According to r2SCAN with HSE06 band edges, crystalline Pt3Ni on amorphous HfSiO4 (remark: a learned potential made the glass; doubtful) has an EF − Ev at the interface of 3.358 eV.
At the r2SCAN+rVV10 level, I4/mcm Ba3TiS5(001) on Pnnm CaCl2(010) shows an ideal work of separation (W_sep) of 0.67 J/m², a shortest interfacial contact distance of 2.64 Å and an interfacial dipole of -2.31 eV.
According to a dielectric-dependent hybrid + SOC, the BaSnO3/KNbO3 heterojunction, (001) orientation, at the in-plane lattice constant of LaScO3 (remark: this method failed a lab check: barrier for electrons) has an electron barrier from BaSnO3 into KNbO3 of -0.038 eV.
At the r2SCAN+rVV10 with HSE06 band edges level, ML arsenene in contact with Ti(0001) (remark: the sheet didn't stay whole; this method failed a lab check: a barrier's change between two contacts, against spectra) shows an Ec − EF at the interface of 1.165 eV and an EF − Ev at the interface of 0.94 eV.
At the r2SCAN+rVV10 level, Ti2C(111)/Ti2AlN(0001) shows an ideal work of separation (W_sep) of 6.07 J/m², a shortest interfacial contact distance of 2.12 Å and a ΔΦ (Ti2C relative to Ti2AlN) of 0.33 eV.
According to r2SCAN with hybrid band edges, 4H-SiC covered by a-Zr0.8Si0.2O1.71N0.19 (remark: a learned potential made the glass) has a valence band discontinuity (hole barrier) of 1.66 eV.
At the r2SCAN level, ScSb/6H-SiC(0001) shows a specific interface energy γi of 1.49 J/m².
At the r2SCAN+rVV10 with HSE06 band edges level, R-3m YOF(0001) on F-43m CuCl(111)A shows a hole barrier from YOF into CuCl of -2.19 eV and an electron barrier from CuCl into YOF of 2.10 eV.
According to r2SCAN+rVV10 with HSE06 band edges, F-43m GaP(110) on C2/m AlNbO4(20-1) has a hole barrier from GaP into AlNbO4 of 2.11 eV and an electron barrier from AlNbO4 into GaP of -0.79 eV.
According to r2SCAN with hybrid band edges, InAlAs2 covered by a-Hf0.6Si0.4O1.45N0.36 (remark: a learned potential made the glass; this method failed its lab check) has a conduction band discontinuity (Hf0.6Si0.4O1.45N0.36 relative to InAlAs2) of 1.953 eV and a valence band discontinuity (hole barrier) of 2.42 eV.
At the r2SCAN+rVV10 level, ML ZrSe3 in contact with NiTe2 shows an unrelaxed work of adhesion of 0.310 J/m², an interlayer distance of 3.424 Å, a contact work function of 4.640 eV and a vacuum level shift on adding the 2D layer of 0.366 eV.
At the HSE06 with r2SCAN's spin-orbit shift level, a WTe2/WS2 heterobilayer shows a calculated band gap Eg of WS2 of 2.044 eV and a calculated band gap Eg of WTe2 of 1.139 eV.
According to r2SCAN+rVV10 with HSE06 band edges, V3Ge(100) on top of LaBr3(11-20) (remark: this method failed a lab check: a barrier's change between two metals on one substrate) has an Ec − EF at the interface of 1.19 eV and an EF − Ev at the interface of 3.21 eV.
At the r2SCAN+rVV10 level, F-43m TaRuSb(110) on F-43m CdSe(110) shows an ideal work of separation (W_sep) of 1.65 J/m², a shortest interfacial contact distance of 2.57 Å and an interfacial dipole of 0.03 eV.
At the r2SCAN+rVV10 level, Ga2Te5(121)/AuBr(001) shows an ideal work of separation (W_sep) of 0.20 J/m², a shortest interfacial contact distance of 3.47 Å and an interfacial dipole of 0.02 eV.
According to r2SCAN+rVV10, the Pt(111)/CaWO4(001) interface has an interfacial distance of 2.25 Å.
According to r2SCAN+rVV10 with HSE06 band edges, ML MoS2 in contact with Mg(10-10) (remark: this method failed a lab check: a barrier's change between two contacts, against spectra) has an Ec − EF at the interface of 0.363 eV and an EF − Ev at the interface of 1.715 eV.
At the r2SCAN+rVV10 with HSE06 band edges level, a film of cubic CdSe(110) on CuAlTe2(110) (remark: this method missed its lab check) shows an electron barrier from CuAlTe2 into CdSe of -1.61 eV.
At the r2SCAN with HSE06 band edges level, crystalline AlW on amorphous Al2O3 with 4.5 O/nm² between them (remark: a learned potential made the glass; doubtful) shows an EF − Ev at the interface of 4.387 eV.
At the r2SCAN+rVV10 with HSE06 band edges level, a film of AlAs(100) on BeTe(100), lattice match 2 shows a hole barrier from AlAs into BeTe of -0.63 eV.
At the r2SCAN+rVV10 level, P4/mmm MnPt(110) on Immm Sr2PdO3(001) (remark: this method failed a lab check: work of separation) shows an ideal work of separation (W_sep) of 1.87 J/m².
At the r2SCAN+rVV10 level, the TiAl(101)/Sr-terminated SrHfO3(010) interface shows an interfacial distance of 2.34 Å.
According to r2SCAN+rVV10 with HSE06 band edges, a film of NaCl(110) on Bi2S3(100) has a hole barrier from NaCl into Bi2S3 of -1.69 eV.
According to r2SCAN+rVV10, InPS4(100)/Rb2P3(011) has an ideal work of separation (W_sep) of 0.48 J/m², a shortest interfacial contact distance of 2.61 Å and an interfacial dipole of 2.29 eV.
At the r2SCAN level, ScP/α-Ga2O3(11-20) shows a specific interface energy γi of -2.77 J/m².
According to r2SCAN+rVV10, Cu(111) on SrMoO4(001) (scheelite structure) (remark: this method failed a lab check: a work of adhesion's change between two substrates) has a separation work of 0.63 J/m², an interfacial work of adhesion (bounded above by 2γ of the metal) of 0.63 J/m² and a Young contact angle θY of 131 deg.
At the r2SCAN with HSE06 band edges level, ZrNi2Si2/6H-SiC(000-1) (remark: this method failed its lab check) shows an Ec − EF at the interface of 1.78 eV and an EF − Ev at the interface of 1.13 eV.
According to r2SCAN+rVV10, ZrH2(101)/Lu2O3(110) (remark: this method failed a lab check: work of separation) has an ideal work of separation (W_sep) of 1.16 J/m².
At the r2SCAN+rVV10 with HSE06 band edges level, NiAl(110) on CaTiO3(001) (orthorhombic perovskite structure) shows an Ec − EF at the interface of 0.03 eV.
At the r2SCAN with HSE06 band edges level, Zr2Cu/GaSb(100) (remark: this method failed its lab check) shows an Ec − EF at the interface of 0.31 eV and an EF − Ev at the interface of 0.23 eV.
At the r2SCAN level, GaAs covered by a-GaO1.29N0.14 (remark: a learned potential made the glass; this method failed its lab check) shows a dielectric film density of 5.039 g/cm3 and an electronic dielectric constant of the gate insulator of 3.616.
At the a dielectric-dependent hybrid + SOC level, the β-(Al0.125Ga0.875)2O3/β-Ga2O3 heterojunction, (−201) orientation, at the in-plane lattice constant of β-Ga2O3 (remark: this method failed a lab check: barrier for holes) shows a hole barrier from β-(Al0.125Ga0.875)2O3 into β-Ga2O3 of -0.046 eV.